crystal; space group; functional; ΔE_mix vs. R3m Sn3Ge4Si3 and R3m Sn3Ge4C3 [meV per atom]
Sn6Ge8Si5C; Pm, no. 6; PBEsol; 8.995
Sn6Ge8Si3C3; Pm, no. 6; PBEsol; 39.99